Calculated properties

r²SCAN predicts that the (110) surface of Ta2AuAl (P4mm) (10.1 Å film) has a specific surface energy of 2.01 J m-2.
HSE06+D3(BJ) gives a neutral I-on-Ca antisite defect in monoclinic CaCdI$_{4}$ (C2/m) (36-atom cell, from the pure elements) (remark: doubtful: it includes the strain energy of another functional's geometry) an E$_{f}$ of 6.93 eV.
HSEsol gives a (100) surface slab of SrScIn (about 7 Å thick (on the ordered crystal's own axes), with Sn for the outermost In) a DOS within ~0.2 eV of E$_{F}$ of 0.780 states/eV per atom.
r²SCAN predicts that tetragonal Ta$_{2}$RuNiSn$_{2}$ (I$\bar{4}$2d) has a volume per atom of 18.6 Å³/atom.
HSEsol predicts that monoclinic SrTe$_{2}$ (C2/c) has a calculated bandgap of 0.70 eV.
TM predicts that the cubic CaZnSn (110) surface (F$\bar{4}$3m) (11.7 Å film) has an electron work function of 3.59 eV.
PET-OMat-S (machine-learned potential) predicts that monoclinic PtGe$_{2}$ (P2$_{1}$/c) has an E$_{f}$ of -0.35 eV/atom.
PBEsol predicts that monoclinic Pt$_{5}$PdGe$_{2}$Si (Cm) has a DOS within ~0.4 eV of E$_{F}$ of 0.216 states/eV per atom.
r²SCAN gives Be substituting for Ga (6-fold site) in Ga2GeO5 (Pnnm) (1 in 8) (remark: doubtful: the result may have an error that comes from the set-up or the analysis) an average bond length at the dopant site (6 nearest neighbors) of 2.067 Å.
EV93 predicts that the cubic RhNiCuGa (110) surface (F$\bar{4}$3m) (4.1 Å film) has an electron work function of 4.21 eV.
MACE-MPA-0 (machine-learned potential) gives substitutional Au on the Se site (site 1 of 2) in ε-InSe (P$\bar{6}$m2) (1 in 16) (remark: doubtful: it includes the strain energy of another functional's geometry) an energy of substitution of 2.04 eV.
MACE-MPA-0 (machine-learned potential) predicts that monoclinic PdRh$_{2}$PtAg$_{2}$ (C2/m) has an E$_{f}$ of 0.09 eV/atom.
r²SCAN predicts that tetragonal Ru$_{2}$CoCu$_{2}$Al$_{5}$ (P4mm) has a DOS within ~0.4 eV of E$_{F}$ of 0.385 states/eV per atom, a spin polarisation of the electronic states near the Fermi level of 0.41 % and a largest local spin magnetic moment μ$_{spin}$ of 0.673 Bohr magnetons.
HSE06 predicts that the (101) surface of WNi4 (I4/m) (9.0 Å film) has an electron work function of 4.72 eV.
PBEsol gives the tetragonal Zr$_{2}$AgAl (100) surface (I4/mmm) (8.6 Å film) a DOS within ~0.2 eV of E$_{F}$ of 1.024 states/eV per atom.
B3LYP predicts that MnGa2S2Se2 (C2) has a calculated maximum bandgap in the neighbourhood of the Fermi energy of 2.927 eV, a calculated highest occupied to lowest unoccupied eigenvalue gap of 2.927 eV and a largest local spin magnetic moment μ$_{spin}$ of 4.401 Bohr magnetons.
r²SCAN predicts that YZn4Ga2 (Cmmm) has a volume per atom of 16.9 Å³/atom.
r²SCAN predicts that the hexagonal Y$_{2}$ZrIr$_{3}$ (10$\bar{1}$0) surface (P6$_{3}$/mmc) (14.6 Å film) has a DOS within ~0.2 eV of E$_{F}$ of 0.569 states/eV per atom.
r2SCAN+rVV10 predicts that substitutional Ni on the Ga site (6-fold site) in β-Ga$_{2}$O$_{3}$ (C2/m) (25% Ni) has a total magnetic moment per cell of 1 Bohr magnetons and a largest local spin magnetic moment μ$_{spin}$ of 0.922 Bohr magnetons.
r²SCAN predicts that Ru substituting for Sn in Ta3Sn (Pm-3n) (1 in 8) has an energy of substitution of -0.38 eV.
PBEsol+DMFT gives orthorhombic LuNi (Pnma) a largest paramagnetic-state d-shell local moment at long times of 0.029 Bohr magnetons, a max. instantaneous d moment of 0.993 Bohr magnetons and a quasiparticle mass enhancement of 1.102.
HSE06 predicts that Cd substituting for Bi in BaPd4Bi2 (P42/mnm) (1 in 8) has a DOS within ~0.4 eV of E$_{F}$ of 0.411 states/eV per atom.
MACE-MPA-0+D3(BJ) (machine-learned potential) predicts that orthorhombic BaMgS$_{2}$ (Pnma) has a volume per atom of 25.8 Å³/atom.
LDA gives the orthorhombic NbCoP (010) surface (Pnma) (7.1 Å film) a DOS within ~0.2 eV of E$_{F}$ of 0.977 states/eV per atom.